Computed values

- ZnBa2Si2O7 in C2/c, No. 15: r2SCAN0 calculated bandgap 7.07 eV